First-principles data

Task: estimate the DFT-HSE06 result for a (110) film of AuZn2Ga (about 7 Å thick) (remark: doubtful).
Answer: work function 4.43 eV

Q: What does DFT-r2SCAN give for the (11-20) surface of Ti3AgS6 [R-3] (8.8 Å film)?
A: The work function is 5.35 eV.

Q: What does DFT-r2SCAN give for the (10-10) facet of ZnZr6Sb2 [P-62m] (13.2 Å thick film)?
A: The work function is 3.66 eV.

Q: What does DFT-PBEsol give for the Cl_Se defect (site 2 of 4) in a sheet of TiZrHf2Se8 (1 in every 16 substituted)?
A: The work function is 5.09 eV.

Q: What does DFT-r2SCAN give for the (11-20) facet of Mo2CrCN2 [P-6m2] (8.5 Å thick film)?
A: The work function is 4.42 eV.

Q: What does rev-vdW-DF2 give for the (1 1 0) facet of beta-W (15.1 Å thick film)?
A: The work function is 4.93 eV.
Measurements on W (Im-3m) find a work function of 5.25 eV ((110) face, clean surface before Cs exposure).

Q: What does AM05 give for the (100) surface of MgMnPd6 [I4mm] (5.8 Å film)?
A: The work function is 4.49 eV.

Task: estimate the r2SCAN+D3(BJ)-ATM result for the neutral Se_Sb defect (site 3 of 4) in a sheet of Bi2Sb4SeTe8 (simulation box of 30 atoms) (remark: doubtful).
Answer: work function 5.06 eV

Task: estimate the r2SCAN+SOC result for the (0 0 1) facet of Ga4Sc2La [Immm] (8.8 Å thick film).
Answer: work function 3.27 eV

Task: estimate the HSE12s result for the (11-20) facet of NbCrCN [R3m] (9.2 Å thick film) (remark: doubtful).
Answer: work function 3.57 eV

Q: What does MS-B86bl give for the (0 1 0) facet of Au2NbTa [Cmm2] (4.2 Å thick film)?
A: The work function is 4.42 eV.

Q: What does DFT-HSE06 give for the (110) surface of BaSr [I41/amd] (10.1 Å film)?
A: The work function is 2.40 eV.

Task: estimate the DFT-r2SCAN result for a film with its surfaces parallel to the (010) planes of Pb2FeLiO6 (thickness: approx. 8 Å, indexing: ordered cell, substitution: Sn for outermost Pb).
Answer: work function 5.12 eV

Q: What does DFT-PBEsol give for the (10-10) surface of Nb2Co3Ge [P63/mmc] (4.2 Å film)?
A: The work function is 4.16 eV.

Q: What does rev-vdW-DF2 give for the neutral Va_Hf defect (site 2 of 4) in a sheet of ZrHf4STe9 (simulation box of 30 atoms) (remark: doubtful)?
A: The work function is 5.15 eV.

Task: estimate the vdW-DF3-opt2 result for the (100) surface of MgPt2Al [I4/mmm] (8.2 Å film).
Answer: work function 4.68 eV